First-principles data

m-HfO$_2$, Sn$_{Hf}$–Si$_{Hf}$ center, charge -1, spin 1/2, about C1 symmetry, nucleus: Si with 4 O at 1.65 to 1.72 Å, part of the defect, 3.92 Å from the atom with the most spin by DFT-HSE06 (remark: this charge is never the stable one; the isotropic part lacks core polarization) -> ²⁹Si isotropic hyperfine coupling constant -21.6 MHz, A$_{dip}$(²⁹Si) (A∥ = A$_{iso}$ + 2A_dip) -0.97 MHz